Ag$_2$GeSeS$_2$ (space group Cmc2$_1$, no. 36) by r2SCAN meta-GGA → E$_{form}$ -0.28 eV atom⁻¹
Ca2Ta2O7 (space group P21) by r2SCAN meta-GGA → E$_{form}$ -3.33 eV atom⁻¹
Nb$_2$ZrC$_3$ (space group C2/m, no. 12) by r2SCAN meta-GGA → E$_{form}$ -0.77 eV atom⁻¹
HgCu$_2$GeSeS$_3$ (space group Cm, no. 8) by r²SCAN+rVV10 → E$_{form}$ -0.36 eV atom⁻¹
Zr2Zn (space group I4/mmm) by r2SCAN meta-GGA → E$_{form}$ -0.20 eV atom⁻¹
Ir$_5$Sc$_2$SiB$_2$ (space group P4/mbm, no. 127) by r2SCAN meta-GGA → E$_{form}$ -0.93 eV atom⁻¹
Hf4NbN5 (space group P63/mmc) by r2SCAN meta-GGA → E$_{form}$ -1.68 eV atom⁻¹
Mg2Ge2As3P (space group C2) by r2SCAN meta-GGA → E$_{form}$ -0.37 eV atom⁻¹
Cu$_2$TlO$_2$ (space group Pbcm, no. 57) by r2SCAN meta-GGA → E$_{form}$ -0.62 eV atom⁻¹
Ce2InGe2 (space group P4/mbm) by r2SCAN meta-GGA → E$_{form}$ -0.79 eV atom⁻¹
LiGa5 (space group P6/mmm) by r²SCAN+rVV10 → E$_{form}$ 0.07 eV atom⁻¹
BeMgTe$_2$ (space group I$\bar{4}$2d, no. 122) by HSEsol → E$_{form}$ -0.72 eV atom⁻¹
V$_4$AgO$_{10}$ (space group Cm, no. 8) by r2SCAN meta-GGA → E$_{form}$ -2.30 eV atom⁻¹
Os$_2$ZrHf (space group Fm$\bar{3}$m, no. 225) by r2SCAN meta-GGA → E$_{form}$ -0.70 eV atom⁻¹
Ni$_3$Sb (space group Pm$\bar{3}$m, no. 221) by r2SCAN meta-GGA → E$_{form}$ -0.09 eV atom⁻¹ [measured: Ni3Sb (δ, Pmmn): formation enthalpy = -75.3 kJ/mol]
Mo$_7$La$_7$O$_{30}$ (space group R$\bar{3}$, no. 148) by r²SCAN+rVV10 → E$_{form}$ -2.95 eV atom⁻¹
La$_2$PbTe$_4$ (space group I$\bar{4}$2d, no. 122) by r2SCAN meta-GGA → E$_{form}$ -1.45 eV atom⁻¹
PbAgTb (space group P6$_3$mc, no. 186) by r2SCAN meta-GGA → E$_{form}$ -0.53 eV atom⁻¹
TiHf$_4$N$_4$ (space group I4/m, no. 87) by r2SCAN meta-GGA → E$_{form}$ -1.71 eV atom⁻¹
wurtzite BeO (space group P63mc) by r2SCAN meta-GGA → E$_{form}$ -2.97 eV atom⁻¹ [measured: formation enthalpy = -611 kJ/mol (298 K)]
Hg$_3$La (space group P6$_3$/mmc, no. 194) by r2SCAN meta-GGA → E$_{form}$ -0.51 eV atom⁻¹
GaHo$_3$Se$_2$ (space group Immm, no. 71) by r2SCAN meta-GGA → E$_{form}$ -1.64 eV atom⁻¹
SnCd$_7$Si$_8$P$_{16}$ (space group I$\bar{4}$, no. 82), no spin by r²SCANh → E$_{form}$ -0.23 eV atom⁻¹
BaSrInNbO6 (space group F-43m) by r²SCAN+rVV10 → E$_{form}$ -2.95 eV atom⁻¹
Zr$_2$HoNdO$_7$ (space group Imma, no. 74) by r2SCAN meta-GGA → E$_{form}$ -3.77 eV atom⁻¹
RuMn$_3$ (space group Cmcm, no. 63) by r2SCAN meta-GGA → E$_{form}$ -0.13 eV atom⁻¹
TiSe3 (space group P21/m) by r²SCAN+D4 → E$_{form}$ -0.97 eV atom⁻¹
RhAl$_{15}$Ge$_{16}$O$_{48}$ (space group P312, no. 149) by r2SCAN meta-GGA → E$_{form}$ -2.38 eV atom⁻¹
tetragonal Na3PS4 (space group P-421c) by r2SCAN meta-GGA → E$_{form}$ -1.06 eV atom⁻¹
monoclinic strontium iron tungstate by r²SCAN+U → E$_{form}$ -2.68 eV atom⁻¹
NaBiW$_2$O$_8$ (sodium bismuth tungstate) (space group I$\bar{4}$, no. 82) by HSE06+D3 → E$_{form}$ -1.95 eV atom⁻¹
Na2MnSnO4 (space group P2/c, No. 13) by r²SCAN+U → E$_{form}$ -1.99 eV atom⁻¹